DFT results

Task: estimate the r2SCAN+rVV10 result for NbAsS$_{5}$ (C2/c, monoclinic).
Answer: magnetic moment 0.0 μB/atom

Q: What does r2SCAN+U give for Mn$_{2}$FeGeO$_{6}$ (Pna2$_{1}$, orthorhombic)?
A: The magnetic moment is 0.0 μB/atom.